hexagonal MnCoGe, Bi_Mn, 1 in 12
functional: r2SCAN
mean density of states in a window of roughly ±0.4 eV centred on E_F: 0.536 states/eV per atom
near-E_F spin polarization: -15.70 %
net spin magnetisation per cell: 43.89 μ_B
highest spin moment of any atom: 4.210 μ_B

intermetallic RuNiCu8Al2 in #156, Pt_Ni, 1 in 4
functional: HSE06
mean density of states in a window of roughly ±0.4 eV centred on E_F: 0.334 states/eV per atom

TaSn2S4Se2 in #164, Pb_Sn, 1 in 8
functional: r²SCAN+D3(BJ)
ΔE_sub: 1.32 eV

MoCoGe4 in Pmc21, (110) surface, 9.5 Å film
functional: PET-OMat-S (machine-learned potential)
surface energy per unit area: 1.00 J m-2

indium aluminum nitride (In2AlN3) in #119
functional: HSE06
length of lattice vector a: 3.366 Å
lattice constant c: 14.39 Å
volumetric mass density: 6.080 g/cm3
mean nearest-neighbour distance: 2.036 Å
minimum nearest-neighbour distance: 1.935 Å

3C-SiC, Cd_Si, 1 in 27
functional: HSE06
ΔE_sub: 6.60 eV

lanthanum cobalt nickel arsenide (LaCoNiAs2) in #119, (100) facet, 6.1 Å film
functional: PBEsol
surface energy per unit area: 1.33 J m-2

calcium magnesium vanadium oxide (Ca2MgV2O8) in #166
functional: SevenNet-l3i5 (machine-learned potential)
remark: doubtful: the cell and its end members may not have kept one structure
ΔE_mix vs. R-3m Ca3V2O8 and R-3m Mg3V2O8: 51.55 meV atom⁻¹